DFT results

r2SCAN predicts that the Au1 Mg4 Pd3 (10-11) surface (R-3m) (terminated by a half-occupied layer of Au over Mg) has an outward shift δz of outer Au atoms with respect to mid-slab of -0.24 angstrom.
r2SCAN+rVV10 gives the Sr2Sn(Se4)(OH)6·6H2O (010) surface (P-1) (terminated by H over a half-occupied layer of O and H) an outward shift δz of outer H atoms with respect to mid-slab of 0.07 angstrom.
r2SCAN gives the In2 Mg1 Sc3 (010) surface (C2/m) (terminated by In2 Mg1 Sc3 over In2 Mg1 Sc3) an outward shift δz of outer Mg atoms with respect to mid-slab of 0.24 angstrom.
r2SCAN predicts that the Ag1 Ca1 O4 V1 (010) surface (Pnma) (terminated by O over CaAgVO2) has an outward shift δz of outer O atoms with respect to mid-slab of -0.20 angstrom.
r2SCAN+rVV10 gives the Ge2 Na4 Se5 (001) surface (P-1) (terminated by a half-occupied layer of Na over Se) an outward shift δz of outer Na atoms with respect to mid-slab of -0.23 angstrom.
r2SCAN predicts that the bismuth copper oxytelluride (101) surface (P4/nmm) (terminated by Te over CuO) has an outward shift δz of outer Te atoms with respect to mid-slab of 0.14 angstrom.
r2SCAN gives the Ba1 Cl1 N1 O3 (100) surface (Pnma) (terminated by Ba over O) an outward shift δz of outer Ba atoms with respect to mid-slab of -0.15 angstrom.
r2SCAN+rVV10 predicts that the TlI-type tin(II) sulfide (131) surface (terminated by Sn over S) has an outward shift δz of outer Sn atoms with respect to mid-slab of -0.14 angstrom.